Simulation summary

| crystal | space group | functional | result |
|---|---|---|---|
| monoclinic Mn3YGe2 | C2/m, monoclinic | r2SCAN | ρλ product along the least favorable axis 88.8 ×10⁻¹⁶ Ω m² |
| Ca$_3$Cu$_2$O$_4$F$_2$ | #139 | HSE06 | computed lowest direct bandgap 3.73 eV |
| Y$_2$PtZn$_5$ | #63 | r2SCAN | interband ε$_2$ at 0.5 eV 101; interband ε$_2$ at 0.75 eV 75; interband ε$_2$ at 1 eV 63; interband ε$_2$ at 1.25 eV 45; interband ε$_2$ at 1.5 eV 30; interband ε$_2$ at 2 eV 13 |
| Sc$_2$TiAl | #123 | r2SCAN | Sc 3d projected DOS at the Fermi level (states/eV per Sc atom) 0.66; Ti 3d projected DOS at the Fermi level (states/eV per Ti atom) 0.65; Al 3p projected DOS at the Fermi level (states/eV per Al atom) 0.23 |
| BaPd$_4$In$_2$Sn | #166 | r2SCAN | DOS(E$_F$) (with SOC) 0.51 per eV per atom |
| BaPd$_2$Zn$_5$ | #71 | r2SCAN | mean Bader atomic volume of barium 26.1 Å³; mean Bader atomic volume of palladium 21.7 Å³; mean Bader atomic volume of zinc 17.1 Å³ |
| Na3Ba2PaS6 | C2/m | r2SCAN + spin-orbit coupling | valence-band spin splitting 0.00 meV; valence-band spin-splitting coefficient α 0.00 eV Å; CB spin splitting 0.00 meV; CB spin-splitting coefficient α 0.00 eV Å |
| TlAgCa$_2$Br$_6$ | #146 | r2SCAN+rVV10 | hole effective mass in the ab plane 4.5 mₑ; hole effective mass along c 3.8 mₑ |